Calculated properties

1. ScAg2LiF6 [P21/c]: r2SCAN number of electrons in occupied 4d states per Ag atom 10, VBM-referenced center of mass of the occupied Ag 4d partial DOS -0.45 eV, number of electrons in occupied 3d states per Sc atom 1.1, VBM-referenced center of mass of the occupied Sc 3d partial DOS -4.20 eV, number of electrons in occupied 2p states per F atom 5.7, VBM-referenced center of mass of the occupied F 2p partial DOS -3.50 eV
2. Cu4Ni3Ge2 [P-62m]: r2SCAN number of electrons in occupied 4p states per Ge atom 3.2, Ge 4p-band center vs. EF (occupied states) -4.96 eV
3. Ni6Ti2Zr [P-1]: r2SCAN number of electrons in occupied 4d states per Zr atom 3.3, Zr 4d-band center vs. EF (occupied states) -2.55 eV, number of electrons in occupied 3d states per Ti atom 2.9, Ti 3d-band center vs. EF (occupied states) -2.12 eV, number of electrons in occupied 3d states per Ni atom 8.9, Ni 3d-band center vs. EF (occupied states) -1.80 eV
4. ScCe3O4Br4 [Amm2]: r2SCAN+rVV10 number of electrons in occupied 5d states per Ce atom 1.2, VBM-referenced center of mass of the occupied Ce 5d partial DOS -5.31 eV, number of electrons in occupied 4f states per Ce atom 1.2, VBM-referenced center of mass of the occupied Ce 4f partial DOS -0.58 eV, number of electrons in occupied 3d states per Sc atom 1.2, VBM-referenced center of mass of the occupied Sc 3d partial DOS -5.25 eV